First-principles data

clean Ni(111) single-crystal surface, ordered monolayer of the phosphonic acid C6H7O3P (R-PO(OH)2 → RPO3H* + ½ H2, R = phenyl), 4.81 molecules per nm², 2 per cell; optB88-vdW on rev-vdW-DF2 geometries (remark: not checked against measurements; uncertain by about 0.2 μB); Δμ_spin of the ferromagnetic slab (coated − uncoated) 0.1 μB per molecule